Task: estimate the rev-vdW-DF2 result for the band of the Si-O stretch of OH bonded to Si (mixed with the bend of OH bonded to Si; motion of the slab's own bonds; the higher in wavenumber of 2 such; one mode per cell) at the reacting site before the step O-SiHCl2* + H2O → O-SiHCl(OH)* + HCl (earlier: SiHCl3 binds at O-H and loses Cl as HCl) on amorphous SiO2 with 4.1 OH per nm² (1.5 nm² cell) (remark: not checked against measurements; one small patch, and a learned potential made the glass).
Answer: IR intensity per cell from the dynamic dipole normal to the surface 1.5 km/mol

Q: What does r2SCAN on r2SCAN+rVV10 geometries give for a freestanding (-111)-oriented monoclinic Hf0.5Zr0.5O2 (P21/c) thin film with a thickness of 6 cation layers (Hf and Zr in alternate planes, bare, doped with 1 Ca for Hf and 1 O vacancy per 44 Å² cell, dopants in the second cation layer) (remark: not checked against measurements; includes a move of the O vacancy to the surface)?
A: The E_sol per Ca (rocksalt CaO → monoclinic HfO2) is 0.564 eV per Ca and the doping-induced change in the vacuum level difference (dopant-side surface minus opposite surface) is -0.72 eV.